DFT results

With r2SCAN+rVV10, we obtain for an inhibitor layer of butyl(dimethylamino)dimethylsilane (bound by SiMe2(nBu)(NMe2) + H* → SiC6H15* + C2H7N) on amorphous SiO2 with 4.1×10¹⁴ OH/cm² (1.45 nm² cell) (remark: this method missed its lab check on layers' densities and losses; one patch of a glass that a learned potential made; the slab has a lower form) a maximum coverage before sites run out or added molecules gain over 0.6 eV less than the first of 2.1 molecules per nm².
Calculations on the gas-phase dissociative electron attachment e⁻ + TiCl3(OPh) → TiCl2(OPh) + Cl⁻ with PBE0-D3(BJ)//ωB97X-D3(BJ) (remark: not checked against measurements) yield an Eth (thermochemical, 0 K) of 0.40 eV.
With DD-PBE0 on HSE06 geometries, we obtain for a pair made of Zn-site Li and the H interstitial (Li_{Zn}–H_{i}) in monoclinic InGaZnO4 (P2/m) (Ga and Zn ordered in rows, charge +1, spin 1/2, about C1 symmetry, nucleus: In with 6 O at 2.14 to 2.29 Å and 1 H at 2.41 Å, 4.75 Å from the atom with the most spin) a CQ(¹¹⁵In) of 200 MHz and a net unpaired spin inside the atomic Voronoi polyhedron of 0.000 electrons.
With r2SCAN+rVV10//rev-vdW-DF2, we obtain for the reaction CH2* + O* → CH* + OH* on Mo(111) (remark: the same calculation in rev-vdW-DF2 missed its lab check) an Ea relative to separately adsorbed reactants of 0.70 eV.
With ωB97M-V//ωB97X-D3(BJ), we obtain for gaseous CuClBr (name: bromochlorocopper) a Br 4p character of the vertically ionized orbital of 49 %, a Cl 3p character of the vertically ionized orbital of 31 %, a Cu 3d character of the vertically ionized orbital of 19 % and a r.m.s. radius of the orbital that loses an electron on vertical ionisation of 2.1 Å.
With ωB97M-V//ωB97X-D3(BJ), we obtain for the gas-phase dissociation TaCl4(OiPr) → TaCl4 + OiPr (remark: not checked against measurements) a bond dissociation energy (BDE) at 0 K of 4.12 eV.
With r2SCAN-D4//ωB97X-D3(BJ), we obtain for the reaction Rh(NO)(g) + e⁻ → Rh⁻(g) + NO(g) (remark: not checked against measurements; an atom's spin-orbit lowering may be too small) an Eth (thermochemical, 0 K) of 1.94 eV.
With r2SCAN+rVV10//rev-vdW-DF2, we obtain for atomic O adsorbed on N-terminated ε-TaN(10-11) (remark: the same calculation in rev-vdW-DF2 missed its lab check) a reaction energy of formation from gaseous H2O and gaseous H2 of -2.42 eV.
Calculations on ZrTe3 (P21/m) (r2SCAN structure, axes b < a < c) with r2SCAN + spin-orbit coupling + Boltzmann transport with a constant relaxation time (remark: the same calculation in r2SCAN missed its lab check on Hall coefficients for a constant mean free path; without dispersion, so weakly bound layers or chains may lie too far apart; a component's sign depends on the scattering that is assumed; so anisotropic that a polycrystal's value can lie far from the mean; numerically unsure, as it hardly conducts in one direction) yield an orientation-averaged normal Hall coefficient at 295 K (low field, negative for n-type conduction) of 0.390 ×10⁻¹⁰ m³/C.
With PBE0-D3(BJ)//ωB97X-D3(BJ), we obtain for the gas-phase dissociative electron attachment e⁻ + RhCp(CO)(SMe2) → RhCp(SMe2)⁻ + CO (remark: not checked against measurements) an Eth (thermochemical, 0 K) of 1.83 eV.
Calculations on a surface N atom (bonded to 2 H and Al, and to Ga of the adsorbate; accepting 2 H bonds from N, donating 2 H bonds to N; 0.1 Å above the adsorbate-free surface's top heavy atom) beside intact adsorbed GaMe3 on AlN(0001), with NH2 on three in four of the top Al atoms and NH3 on the rest (coverage 1.00 per nm²) with PBEsol ΔSCF on r2SCAN+rVV10 geometries (remark: its lab check passed, but had no case like this; the slab has an unscreened polarization field; the slab's own field lowers the top's lines by roughly 0.55 eV against the substrate's) yield a N 1s binding energy (referenced to the vacuum level of the adsorbate-free surface, calibrated to one measured line) of 401.73 eV and a N 1s relative binding energy (substrate line set to zero) of 0.89 eV.
Calculations on the initial uptake of tricarbonyl(trimethylenemethane)ruthenium after the inhibitor acetylacetone (enol) (100 Pa; a full layer wherever it stays) on clean Pt(111) surface versus an a-SiO2 surface with 4.1 OH groups per nm² (precursor at 10 Pa) with transition-state theory on optB88-vdW//r2SCAN+rVV10 (no better than guessing on published processes) (remark: r2SCAN+rVV10 missed its lab check on sticking probabilities; first steps on ideal surfaces, not a film's selectivity; one patch of a glass that a learned potential made; the reference surface relaxed to a lower form; the slab has a lower form; this approach missed its lab check on selectivity; uptake on Pt(111) may be too high) yield a log10(R_Pt(111)/R_SiO2) for uptake at 150 °C of -13.3.
Calculations on the gas-phase ion-pair formation e⁻ + Mo(CO)4(SMe2) → Mo(CO)3(SMe2)⁻ + CO⁺ + e⁻ with r2SCAN-D4//ωB97X-D3(BJ) (remark: not checked against measurements) yield an Eth (thermochemical, 0 K) of 14.47 eV.
With CCSD(T)//ωB97X-D3(BJ), we obtain for the gas-phase dissociation SiClI2 → SiI2 + Cl (remark: not checked against measurements) a bond dissociation energy (BDE) at 0 K of 2.88 eV.
Calculations on GeClI2⁻(g) → GeI2⁻(g) + Cl(g) with ωB97M-V//ωB97X-D3(BJ) (remark: not checked against measurements) yield an energy change on dissociation at 0 K of 4.13 eV.
With harmonic transition-state theory on rev-vdW-DF2, we obtain for θ-CuAl2(001), Al-terminated: cyclo[CH2CHCHCHCH2CHCHCH]* → cyclo[CH2CHCHCHCHCHCHCH]* + H* (remark: this method missed its lab check on barriers) a decadic logarithm of the forward rate coefficient in s⁻¹ at 200 °C of 3.0, a decadic logarithm of the forward rate coefficient in s⁻¹ at 300 °C of 4.9, a decadic logarithm of the forward rate coefficient in s⁻¹ at 400 °C of 6.2 and a log10 of the reverse rate constant in s⁻¹ at 300 °C, per site at unit coverages of 6.9.
With PBEsol on r2SCAN+rVV10 geometries, we obtain for a ferroelectric Pca2_1 Hf0.5Zr0.5O2(111) film sandwiched between Ru(0001) electrodes under short-circuit conditions (6 cation planes thick, ordered alloy, hcp Ru strained to fit the film, abrupt single-domain model, polarization counted from cubic fluorite, with 1/4 O added for each outermost cation at its top interface) (remark: not checked against measurements) a difference in average electron barrier height of the two interfaces (polarization up minus down) of -0.06 eV and a ΔE (Pup state minus P_down state) of -0.34 J/m².
With r2SCAN+rVV10, we obtain for an unsupported 8-cation-layer (101) slab cleaved from ferroelectric o-ZrO2 (Pca21) (polar axis c, with 1 × (O replaced by N on the positive face and H⁺ added on the negative face) per 37 Å² cell) (remark: not checked against measurements) an average bond length d_avg in cation layer 7 counted from the face on the positive side of the polarization of 2.139 Å and an average bond length d_avg in cation layer 8 counted from the face on the positive side of the polarization of 2.078 Å.
With ωB97M-V//ωB97X-D3(BJ), we obtain for the NiBr⁻ + Br dissociation channel of electron attachment to an isolated NiBr2 molecule (remark: not checked against measurements; a ground state's spin is unsure) an Eth (thermochemical, 0 K) of 1.66 eV.
With ωB97M-V//ωB97X-D3(BJ), we obtain for the gas-phase dissociation Ir(iPr-amd)(CO)⁻ → Ir(CO) + iPr-amd⁻ (iPr-amd: N,N'-diisopropylacetamidinato) (remark: not checked against measurements) an energy change on dissociation at 0 K of 2.89 eV.
With rev-vdW-DF2//r2SCAN+rVV10, we obtain for the etch step (*N)HfF3 + H2O(g) → *NH + HfF3(OH)(g) (H2O breaking the last Hf-N back bond; once the site has reacted with 2 HF; Hf in place of the reacting Si atom; the site also has a dative bond to *NH2) on β-Si3N4(0001) surface with 6.0 NH2 groups and 6.0 NH groups per nm² (1.50 nm² cell) (remark: r2SCAN+rVV10 missed its lab check on barriers) a forward barrier from the adsorbed state of 0.59 eV, a transition-state energy relative to the separated reactants of 0.15 eV, a reverse barrier from the adsorbed products of 0.93 eV and a max(E_later − E_earlier) over all pairs of states on the reaction pathway, desorption included of 1.59 eV.
Calculations on O vacancy in the vicinity of the a-InGaZnO4/a-SiO2 interface (model no. 2) (1.7 Å into the amorphous SiO2 from interface 1) with r2SCAN meta-GGA (remark: one site in one model; one charge is only metastable; a nearby site is lower; a lower state of another sort isn't counted; includes a wider rearrangement of the stack; the same calculation in HSE06 missed its lab check) yield an ε(+2/+1) − E_VBM, a-InGaZnO4 of 1.70 eV.
With DD-r2SCAN, we obtain for a pair made of N-site As and N-site As (As_{N}–As_{N}) in wurtzite GaN (P63mc) (in its lowest form at each charge) (remark: not checked against measurements) a relaxation volume of the defect with charge +1, electron chemical potential at the VBM of 32.8 Å³, an Ω_rel for q = +1 with EF at the conduction-band minimum of 38.9 Å³, a dE_f/dε_∥ ((001) biaxial strain, tension positive, charge state +1, EF = E_VBM) of -582 meV/%, a minimum ∂E_form/∂ε over orientations, uniaxial tension along [100] with lateral relaxation, charge state +1, Fermi level at Ev of -241 meV/% and an upper limit over orientations of the formation energy vs. tensile strain slope, uniaxial stress along [100], charge +1, Fermi energy at the valence band edge of -106 meV/%.
With HSE06 on r2SCAN geometries, we obtain for an O atom (neighbours Zn at 2.02 Å (which has 4 O), In at 2.08 Å (4 O), In at 2.11 Å (4 O), In at 2.25 Å (6 O); 2.39 Å from the defect) at an O vacancy (charge +1; the missing O was bonded to 3 In and 1 Zn; nearest metals In at 1.4 Å, In at 2.5 Å, In at 2.6 Å, Zn at 2.6 Å and Zn at 3.6 Å) in amorphous In-Ga-Zn-O (In:Ga:Zn = 2:1:1) (remark: not checked against measurements; a learned potential made the glass; it may ionize in a larger cell; this form is never the stable one in HSE06) an isotropic component of the ¹⁷O hyperfine tensor of -106 MHz, a smallest-magnitude principal value of the ¹⁷O hyperfine tensor of -95.0 MHz, an intermediate-magnitude principal component of the oxygen-17 hyperfine interaction of -96.0 MHz and a largest-magnitude principal value of the ¹⁷O hyperfine tensor of -128 MHz.